When ordered Rb0.5K0.5O (C2/m, monoclinic) ((2,2) superlattice) is calculated with DFT (PBEsol), the electron effective mass is 1.01 electron masses.
When Cu2C2N2SeS (P3m1) (1 + 1 superlattice) is calculated with hybrid DFT (HSE06), the electron effective mass is 0.50 electron masses.